Simulation summary

CoF6MgZn [#163] by r2SCAN+U → shortest Mg–F bond length 2.02 Å, shortest Zn–F bond length 2.03 Å, shortest Co–F bond length 2.04 Å
NaTlAc2Te4 [P2/m] by r2SCAN+rVV10 → shortest Ac–Te bond length 3.31 Å, shortest Na–Te bond length 3.39 Å, shortest Tl–Te bond length 3.43 Å
Ag2I8Mg3 [#12] by r2SCAN+rVV10 → shortest Ag–I bond length 2.74 Å, shortest Mg–I bond length 2.90 Å
Cu2La2Si [#12] by r²SCAN → shortest Cu–Si bond length 2.42 Å, shortest La–Cu bond length 3.04 Å, shortest La–Si bond length 3.14 Å
Al2K2PuSb4 [#12] by r2SCAN+rVV10 → shortest Al–Sb bond length 2.66 Å, shortest Pu–Sb bond length 3.08 Å, shortest K–Sb bond length 3.61 Å
BrOPaS [#160] by r2SCAN+rVV10 → shortest Pa–O bond length 2.22 Å, shortest Pa–S bond length 2.75 Å, shortest O–Br bond length 2.98 Å
ScZr5Al3 [P63/mcm] by r²SCAN → shortest Zr–Al bond length 2.81 Å, distance between nearest scandium atoms 2.97 Å, distance between nearest zirconium atoms 2.97 Å
C28H32CdN2O4P2S4 [#2] by r2SCAN+rVV10 → shortest N–Cd bond length 2.41 Å
Cl7Na3Pa [#8] by r2SCAN+rVV10 → shortest Pa–Cl bond length 2.65 Å, shortest Na–Cl bond length 2.70 Å
CuGa4Pt [#123] by r²SCAN → shortest Cu–Ga bond length 2.51 Å, shortest Pt–Ga bond length 2.56 Å
Ir2SiSn [#59] by r²SCAN → shortest Ir–Si bond length 2.40 Å, shortest Ir–Sn bond length 2.77 Å
CuF6Ti [#15] by r2SCAN+U → shortest Ti–F bond length 1.86 Å, shortest Cu–F bond length 1.90 Å
BeF5In [#15] by r²SCAN → shortest Be–F bond length 1.54 Å, shortest In–F bond length 2.07 Å
Ba2ClSb [#62] by r2SCAN+rVV10 → shortest Ba–Cl bond length 3.19 Å, shortest Ba–Sb bond length 3.49 Å
AuBi2Sn [#129] by r2SCAN+rVV10 → shortest Au–Sn bond length 2.78 Å, shortest Au–Bi bond length 2.83 Å, distance between nearest bismuth atoms 3.16 Å
GdSbTe [#129] by r2SCAN+rVV10 → distance between nearest antimony atoms 3.02 Å, shortest Gd–Te bond length 3.16 Å
CuF8Li2Rh [#65] by r2SCAN+U → shortest Cu–F bond length 1.85 Å, shortest Rh–F bond length 1.89 Å, shortest Li–F bond length 1.94 Å
LiCmCl4 [#88] by r²SCAN → shortest Li–Cl bond length 2.38 Å, Cm–Cl nearest-neighbor distance 2.80 Å
La2NiSr [#12] by r²SCAN → shortest La–Ni bond length 2.62 Å, distance between nearest strontium atoms 4.06 Å
O15Pd5Sr6 [#5] by r²SCAN → shortest Pd–O bond length 1.94 Å, shortest Sr–O bond length 2.42 Å
Mg7Rh2Sn2 [Immm] by r²SCAN → shortest Mg–Rh bond length 2.71 Å, shortest Rh–Sn bond length 2.78 Å, distance between nearest magnesium atoms 2.79 Å
B2RhW2 [#127] by r²SCAN → distance between nearest boron atoms 1.80 Å, shortest Rh–B bond length 2.22 Å, shortest W–B bond length 2.42 Å
MoNbTi3 [#12] by r²SCAN → shortest Nb–Mo bond length 2.68 Å, shortest Ti–Mo bond length 2.68 Å, distance between nearest titanium atoms 2.84 Å
Ru3Sn6Sr [#63] by r²SCAN → shortest Ru–Sn bond length 2.56 Å, shortest Sr–Sn bond length 3.47 Å